Computed values

* RhCoAl2 (P4/mmm), Pd substituting for Rh, 25% Pd: WC N(E) within ~0.4 eV of E$_{F}$ 0.400 states/eV per atom, electron spin polarization in an energy window around E$_{F}$ 18.43 %, net μ$_{spin}$ per cell 1.73 μB, maximum local spin moment 0.477 μB
* W$_{2}$MoReS$_{8}$ (Pm), two-dimensional crystal, 1 layer thick: rev-vdW-DF2 vacuum work function 4.0 eV
* LiSb (P4/mmm), neutral antimony vacancy, periodic cell with 32 atoms: DFT-PBEsol (remark: doubtful) N(E) within ~0.4 eV of E$_{F}$ 0.297 states/eV per atom
* Sc$_{2}$GaN$_{3}$ (Cmc2$_{1}$), (100) facet, film thickness 16.1 Å: PET-OMat-S (machine-learned potential) surface energy σ 1.4 J m-2
* wurtzite GaP (P6$_{3}$mc), (10$\bar{1}$0) facet, film thickness 13.3 Å: DFT (r2SCAN) average distance from each atom to its closest neighbor 2.323 Å, slab thickness between the outermost nuclei 11.49 Å, shortest interatomic distance 2.244 Å
* RuRh$_{3}$ (Pm$\bar{3}$m): PBEsol+D3(BJ)-ATM N(E) within ~0.4 eV of E$_{F}$ 1.187 states/eV per atom, arithmetic mean of the Voigt and Reuss shear moduli 201.8 GPa, isotropic Young's modulus in the Voigt–Reuss–Hill (VRH) scheme 502.4 GPa, ΔE$_{mix}$ vs. Fm$\bar{3}$m Ru and Fm$\bar{3}$m Rh 5.720 meV/atom, ν$_{VRH}$ 0.244, longitudinal wave speed c$_{L}$ in a polycrystal 6.810 km/s
* 1T-SnSe$_{2}$, two-dimensional crystal, 2-layer-thick film: rev-vdW-DF2 valence band maximum below the vacuum level 6.1 eV
* B2 CoAl (Pm$\bar{3}$m), (110) facet, film thickness 22.2 Å: EAM (force field) surface energy σ 2.8 J m-2
* InGaSeTe (P3m1), two-dimensional crystal, 4-layer-thick film: PBE+D3(BJ) (remark: doubtful) CBM depth below vacuum 4.3 eV
* PtPb (P63/mmc), (10-10) surface, 15.2 Å film: DFT (LDA) vacuum work function 4.3 eV
* Ti6CN5 (Cmmm): DFT (LDA) (remark: doubtful: it includes the strain energy of another functional's geometry) formation enthalpy -2.2 eV atom⁻¹
* cubic ZrN, (001) facet, film thickness 4.6 Å: DFT-PBEsol average distance from each atom to its closest neighbor 2.220 Å, slab thickness between the outermost nuclei 2.322 Å, shortest interatomic distance 2.220 Å
* L12 Fe$_{3}$Ga: DFT-PBE (remark: doubtful) electron spin polarization in an energy window around E$_{F}$ -54.05 %
* BiSbI$_{6}$ (R3), two-dimensional crystal, 1 layer thick: HSE06@PBE computed bandgap 2.9 eV
* ScAu$_{2}$, (001)-oriented film, approximately 13 Å thick: DFT (r2SCAN) vacuum work function 4.8 eV
* Y$_{3}$In$_{2}$Al$_{2}$GaN$_{8}$ (Cm), neutral nitrogen vacancy (next to 2 Al, 1 Ga and 3 Y), 32-atom simulation cell, with respect to the elemental phases: DFT-PBEsol formation enthalpy 3.2 eV